DFT results

rev-vdW-DF2 gives the reaction SiH2Cl2* → SiHCl2* + H* on Ru/Si-terminated CsCl-type RuSi(110) precovered with 16.5 Ru per nm² (0.97 nm² cell) (remark: this method missed its lab check on clean surfaces' barriers; the surface itself rearranges; the program warned about an electronic state; no saddle was found on the path; further bonds break past the saddle) a highest energy on the proposed pathway, relative to the vapour-phase reactant of -0.66 eV.
RPBE//rev-vdW-DF2 gives the reaction IrCp(CO)2* → Ir(CO)2* + (Cp)* on Ir(211) precovered with 7.7 O per nm² (1.82 nm² cell) (remark: the barrier may be too high, as the path starts above the reactants' lowest state; no saddle was found on the path) a highest energy on the proposed pathway, relative to the vapour-phase reactant of 1.15 eV.